DFT results

## RhCl3 adsorbed on Rh(100)
rev-vdW-DF2 results
remark: this method missed its lab check; a pose with a barely broken bond is lower; some starts fell apart, so it may be short-lived
E$_{ads}$ (negative if bound): -5.17 eV
formation energy relative to Rh(s), HCl(g) and H$_{2}$(g): -2.52 eV

## SiH$_{3}$N(CH$_{3}$)$_{2}$ on a NiSi(010) surface terminated by both Ni and Si atoms (indexed with b < a < c)
RPBE//rev-vdW-DF2 results
remark: the same calculation in rev-vdW-DF2 missed its lab check; some starts fell apart, so it may be short-lived
E$_{ads}$ (negative if bound): -0.40 eV
energy of formation from CH$_{4}$(g), NH$_{3}$(g), SiH$_{4}$(g) and H$_{2}$(g): 1.73 eV

## adsorbed SiHCl$_{3}$ on the mixed Ru/Si-terminated (110) surface of CsCl-type RuSi with a precoverage of 14.4 Si atoms per nm², slab cell with a surface area of 0.97 nm²
r²SCAN+rVV10//rev-vdW-DF2 results
remark: the same calculation in rev-vdW-DF2 missed its lab check on clean surfaces
E$_{ads}$ (negative if bound): -0.43 eV

## GaEt3 adsorbed on chlorinated rutile TiO2(110), with 2.6 terminal Cl and 2.6 bridging Cl per nm², molecular adsorption, coverage 0.87 nm⁻²
rev-vdW-DF2//r²SCAN+rVV10 results
remark: not checked against measurements; depends on the slab's thickness; at best metastable, as a reacted form is lower in r2SCAN+rVV10
adsorption energy E$_{ads}$ (negative = exothermic): -1.07 eV

## GaEt3 adsorbed on α-cristobalite SiO2(101) with 4.9 F per nm², molecular adsorption, coverage 0.61 nm⁻²
ωB97M-V//r²SCAN+rVV10 results
remark: not checked against measurements
adsorption energy E$_{ads}$ (negative = exothermic): -0.63 eV

## SiCl4 adsorbed on Si-terminated CoSi2(111) precovered with 0.7 iPr-dad per nm², 1.49 nm² cell, iPr-dad: 1,4-diisopropyl-1,4-diazabutadiene
rev-vdW-DF2 results
remark: this method missed its lab check on clean surfaces
E$_{ads}$ (negative if bound): -0.52 eV

## HBr adsorbed on chlorinated α-Al$_{2}$O$_{3}$(0001) bearing 5.1 terminal Cl and 5.1 bridging OH per nm², molecular adsorption, coverage 0.73 nm⁻²
RPBE-D3//r²SCAN+rVV10 results
remark: not checked against measurements
adsorption energy E$_{ads}$ (negative = exothermic): -0.06 eV

## Si$_{2}$Cl$_{6}$ on tetragonal MoSi$_{2}$(112), Si-terminated, precovered with CO (8.1 nm⁻²), slab cell with a surface area of 1.24 nm²
optB88-vdW//rev-vdW-DF2 results
remark: the same calculation in rev-vdW-DF2 missed its lab check on clean surfaces; the surface itself rearranges; the layer rearranges into a lower form than its reference; an adsorbed state may be short-lived; the layer has a lower arrangement that the search missed; may include a further rebuilding of the surface
E$_{ads}$ (negative if bound): -0.74 eV
change in adsorbate binding energy from the clean surface (positive = weakened, negative = strengthened): 0.00 eV

## Ir(100) with adsorbed N$_{2}$
r²SCAN+rVV10//rev-vdW-DF2 results
remark: the same calculation in rev-vdW-DF2 missed its lab check
E$_{ads}$ (negative if bound): -0.82 eV
E$_{form}$ using NH$_{3}$ gas and H$_{2}$ gas as references: 1.17 eV

## CH$_{3}$C(O)CHCCH$_{2}$ on Al/Ru-terminated RuAl(110)
RPBE//rev-vdW-DF2 results
remark: the same calculation in rev-vdW-DF2 missed its lab check
E$_{ads}$ (negative if bound): -1.74 eV
formation energy w.r.t. CH$_{4}$(g) + H$_{2}$O(g) + H$_{2}$(g): 6.02 eV

## Hf(NMe2)4 adsorbed on AlN(0001), with three F for every four top Al atoms, molecular adsorption, coverage 1.00 nm⁻²
HSE06-D3//r²SCAN+rVV10 results
remark: not checked against measurements; partly dissociated, with a bond stretched by over 18%; the slab has an unscreened polarization field; a bond of the surface opens
adsorption energy E$_{ads}$ (negative = exothermic): -5.30 eV

## Ru(Me-amd)2(CO)2 adsorbed on Ru(10-15) precovered with 11.8 H per nm², 1.69 nm² cell, Me-amd: N,N'-dimethylacetamidinate
r²SCAN+rVV10//rev-vdW-DF2 results
remark: the same calculation in rev-vdW-DF2 missed its lab check on clean surfaces; an adsorbed state may be short-lived
E$_{ads}$ (negative if bound): -5.07 eV
change in adsorbate binding energy from the clean surface (positive = weakened, negative = strengthened): 1.37 eV

## CHF$_{3}$ on the chlorinated monoclinic HfO$_{2}$($\bar{1}$11) slab, terminal Cl at 2.3 nm⁻² and bridging Cl at 6.9 nm⁻², molecular adsorption, coverage 0.76 nm⁻²
RPBE-D3//r²SCAN+rVV10 results
remark: not checked against measurements
adsorption energy E$_{ads}$ (negative = exothermic): -0.18 eV

## HF adsorbate on Si-terminated TaSi$_{2}$(10$\bar{1}$2) bearing 15.7 F atoms nm⁻², slab cell with a surface area of 1.53 nm²
RPBE//rev-vdW-DF2 results
remark: the same calculation in rev-vdW-DF2 missed its lab check on clean surfaces; the surface itself rearranges; the layer rearranges into a lower form than its reference; the layer has a lower arrangement that the search missed; the search may have missed a lower arrangement of the layer; may include a further rebuilding of the surface
E$_{ads}$ (negative if bound): 0.02 eV
change in adsorbate binding energy from the clean surface (positive = weakened, negative = strengthened): 0.10 eV

## TaCl$_{5}$ on β-Ga$_{2}$O$_{3}$(010) with a fluorinated surface of 2.9 terminal and 8.7 bridging F per nm², molecular adsorption, coverage 0.73 nm⁻²
HSE06-D3//r²SCAN+rVV10 results
remark: not checked against measurements; the surface is metastable, as it has a lower form
adsorption energy E$_{ads}$ (negative = exothermic): -2.07 eV

## HF adsorbed on a MnP-type RhSi(011) slab (axes b < a < c), Si-terminated and precovered with 10.1 F per nm², slab cell with a surface area of 1.58 nm²
RPBE//rev-vdW-DF2 results
remark: the same calculation in rev-vdW-DF2 missed its lab check on clean surfaces; the surface itself rearranges; the layer rearranges into a lower form than its reference; the layer has a lower arrangement that the search missed; may include a further rebuilding of the surface
E$_{ads}$ (negative if bound): 0.02 eV
change in adsorbate binding energy from the clean surface (positive = weakened, negative = strengthened): 0.13 eV

## SiI$_{2}$ at Ni-terminated Ni$_{2}$Si(100) (δ phase, b < a < c axis convention) precovered by 13.4 Si per nm², slab cell with a surface area of 1.05 nm²
optB88-vdW//rev-vdW-DF2 results
remark: the same calculation in rev-vdW-DF2 missed its lab check on clean surfaces; the surface itself rearranges
E$_{ads}$ (negative if bound): -2.27 eV

## NO/Ge(100)-(2×1)-Cl (one Cl bonded to each dimer atom), molecular adsorption, coverage 0.78 nm⁻²
RPBE-D3//r²SCAN+rVV10 results
remark: not checked against measurements; at best metastable, as a reacted form is lower in r2SCAN+rVV10
adsorption energy E$_{ads}$ (negative = exothermic): 0.02 eV

## RhCl(CO)$_{2}$_ad on the RhAl(110) facet terminated by both Al and Rh and already bearing C$_{2}$H$_{5}$ at a surface density of 4.0 nm⁻², slab cell with a surface area of 1.01 nm²
rev-vdW-DF2 results
remark: this method missed its lab check on clean surfaces
E$_{ads}$ (negative if bound): -3.04 eV

## Ta(NtBu)(NEt2)3 adsorbed on a free monolayer of WS2, molecular adsorption, coverage 0.72 nm⁻²
r²SCAN+rVV10 results
remark: not checked against measurements
adsorption energy E$_{ads}$ (negative = exothermic): -1.03 eV

## Mo(CO)6 adsorbed on bare Pd(111), coverage 0.95 per nm², intact
r²SCAN+rVV10 results
remark: this method missed its lab check; at best metastable, as a reacted form is lower in r2SCAN+rVV10
adsorption energy E$_{ads}$ (negative = exothermic): -2.87 eV

## SiCl4 adsorbed on Si-terminated tetragonal WSi2(112) precovered with 2.4 O per nm², 1.24 nm² cell
rev-vdW-DF2 results
remark: this method missed its lab check on clean surfaces; the layer rearranges into a lower form than its reference
E$_{ads}$ (negative if bound): -0.44 eV
change in adsorbate binding energy from the clean surface (positive = weakened, negative = strengthened): -0.03 eV

## NO on freestanding 1L-WSe$_{2}$, molecular adsorption, coverage 0.66 nm⁻²
rev-vdW-DF2//r²SCAN+rVV10 results
remark: not checked against measurements
adsorption energy E$_{ads}$ (negative = exothermic): -0.13 eV

## TiCl$_{3}$ adsorbate on Al-terminated Al$_{3}$Ti(110) bearing 10.7 C atoms nm⁻², slab cell with a surface area of 1.4 nm²
rev-vdW-DF2 results
remark: this method missed its lab check on clean surfaces; the surface itself rearranges; a ligand has nearly left the adsorbed molecule; the layer has a lower arrangement that the search missed; may include a further rebuilding of the surface
E$_{ads}$ (negative if bound): -4.42 eV

## octafluorocyclobutane adsorbed on θ-TaN(0001), with a full layer of NH in the places of the next N, molecular adsorption, coverage 1.12 nm⁻²
r²SCAN+rVV10 results
remark: not checked against measurements; an idealized termination
adsorption energy E$_{ads}$ (negative = exothermic): -0.38 eV

## H2 adsorbed on Mo(321) precovered with 1.8 PhEt per nm², 1.67 nm² cell, PhEt: ethylbenzene
rev-vdW-DF2 results
remark: this method missed its lab check on clean surfaces; it may split as it lands
E$_{ads}$ (negative if bound): -0.32 eV

## bare m-ZrO$_{2}$($\bar{1}$11) with adsorbed Co(CO)$_{3}$(NO), molecular adsorption, coverage 0.75 nm⁻²
rev-vdW-DF2//r²SCAN+rVV10 results
remark: not checked against measurements
adsorption energy E$_{ads}$ (negative = exothermic): -0.99 eV

## O$_{3}$ adsorbed on H-terminated 4H-SiC(000$\bar{1}$), with one H on each top C atom, molecular adsorption, coverage 1.02 nm⁻²
HSE06-D3//r²SCAN+rVV10 results
remark: not checked against measurements; the program warned about an electronic state; the gap nearly closes, so it's sensitive to the cell and method
adsorption energy E$_{ads}$ (negative = exothermic): -0.22 eV

## ZrCl$_{3}$ adsorbate on D0₂₃-type ZrAl$_{3}$(110), Al termination
optB88-vdW//rev-vdW-DF2 results
remark: the same calculation in rev-vdW-DF2 missed its lab check
E$_{ads}$ (negative if bound): -2.91 eV
formation energy relative to Zr(s), HCl(g) and H$_{2}$(g): -5.85 eV

## TiCl4 adsorbed on Al-terminated γ-TiAl(110) precovered with 17.5 Al per nm², slab cell with a surface area of 1.37 nm²
rev-vdW-DF2 results
remark: this method missed its lab check on clean surfaces
E$_{ads}$ (negative if bound): -0.86 eV
change in adsorbate binding energy from the clean surface (positive = weakened, negative = strengthened): 1.58 eV

## HBr adsorbed on hydroxylated MgO(111), with 13.1 bridging OH per nm², coverage 1.09 per nm², intact
RPBE-D3//r²SCAN+rVV10 results
remark: not checked against measurements; at best metastable, as a reacted form is lower in r2SCAN+rVV10
adsorption energy E$_{ads}$ (negative = exothermic): -0.24 eV

## Al(CH3CH(CH2)CH3)3 adsorbed on Al/Sc-terminated Al3Sc(111) precovered with 2.0 Me-amd per nm², 2.03 nm² cell, Me-amd: N,N'-dimethylacetamidinate
rev-vdW-DF2 results
remark: this method missed its lab check on clean surfaces
E$_{ads}$ (negative if bound): -0.72 eV
change in adsorbate binding energy from the clean surface (positive = weakened, negative = strengthened): 0.85 eV